DFT results

| compound | space group | method | theoretical energy band gap [eV] | expt. |
|---|---|---|---|---|
| beryllium silver vanadium oxide (BeAgVO$_{4}$) | I$\bar{4}$ | DFT-PBEsol | 1.9 | - |
| Y6P3Te2S | C2/m | DFT-HSE06 | 0.0 | - |
| V2MoSi2 | P4/mbm | DFT-HSE06 | 0.0 | - |
| stannite Ag2ZnGeS4 | - | r2SCAN50 | 4.5 | band gap 2.5 eV (tetragonal) |